Formula  Case  Method  Remark  Result
amorphous phase of In-Ga-Zn-O with 1:3:2 cation stoichiometry  Zn atom (bonded to 5 O; 3.38 Å from the defect) at interstitial H (charge -1; as H on metal; nearest metals Ga at 1.6 Å, Zn at 2.0 Å, Ga at 2.6 Å, Ga at 2.9 Å and Ga at 3.0 Å)  HSE06 on r2SCAN geometries  such values missed their lab check; a learned potential made the glass; usually not the lowest form at this charge  C_Q (e²qQ/h) of ⁶⁷Zn 28.3 MHz
amorphous In-Ga-Zn oxide (In:Ga:Zn = 4:2:3)  Zn atom (bonded to 5 O; to 4 O without the defect; 2.40 Å from the defect) at interstitial H (charge -1; as a hydroxyl; nearest metals Zn at 2.4 Å, Zn at 2.4 Å, Ga at 2.5 Å, Zn at 2.6 Å and Ga at 2.8 Å)  r2SCAN  such values missed their lab check; a learned potential made the glass; it may ionize in a larger cell; metals trap two of the electrons, and in HSE06 such forms are almost never as stable as charge +1  C_Q (e²qQ/h) of ⁶⁷Zn 20.2 MHz; EFG asymmetry parameter η 0.78
amorphous InZnO_x (In/Zn = 1/3)  Zn atom (bonded to 4 O; 2.54 Å from the defect) at interstitial H (charge +1; as a hydroxyl; nearest metals Zn at 2.4 Å, Zn at 2.4 Å, Zn at 2.5 Å, Zn at 2.9 Å and Zn at 2.9 Å)  r2SCAN  such values missed their lab check; a learned potential made the glass  C_Q (e²qQ/h) of ⁶⁷Zn 29.3 MHz; EFG asymmetry parameter η 0.77
amorphous phase of In-Ga-Zn-O with 3:1:2 cation stoichiometry  Zn atom (bonded to 4 O; 3.54 Å from the defect) at interstitial H (charge -1; as H on metal; nearest metals In at 1.8 Å, Ga at 2.2 Å, Zn at 2.3 Å, In at 3.1 Å and In at 3.3 Å)  HSE06 on r2SCAN geometries  such values missed their lab check; a learned potential made the glass; usually not the lowest form at this charge  C_Q (e²qQ/h) of ⁶⁷Zn -19.6 MHz